PtFe₄ in R3̄m, on the lattice of Fe4Co
functional: r2SCAN meta-GGA
magnetic moment per atom: 2.3 Bohr magnetons per atom

BaSb₂Te₄, 2D form
functional: PBE0@PBE
theoretical lowest direct bandgap: 2.289 eV